Computed values

crystal	case	method	remark	core-level Hf 4f7/2 binding-energy shift (relative to Hf bonded to 4 O in gaseous Hf(OiPr)4) [eV]
hydroxylated monoclinic HfO2(-111) surface (2.3 terminal OH/nm², 2.3 bridging OH/nm²)	Hf atom (in C9H21HfO3; bonded to 3 O, and to 2 O of the surface) of the adsorbed product of the step O-H* + Hf(OiPr)4 → O-Hf(OiPr)3* + iPrOH, coverage = 0.76/nm2	HSE06 ΔSCF on r²SCAN+rVV10 geometries	not checked against measurements; the product may have lower forms; less sure for a transition metal in a compound	0.03